compound	case	method	remark	isotropic ⁸⁹Y hyperfine coupling a [MHz]	axial ⁸⁹Y hyperfine coupling b (A∥ = a + 2b) [MHz]
C-type yttria	Al–Ca complex (Al$_\text{Y}$–Ca$_\text{Y}$), charge 0, spin 1/2, on the Y site with 6 O at a mean 2.28 Å and the Y site with 6 O at a mean 2.28 Å, about C1 symmetry, nucleus: Y with 6 O at 2.22 to 2.40 Å, 2.22 Å from the atom with the most spin	HSE	a lower, rearranged state exists; the isotropic part lacks core polarization	9.35	0.22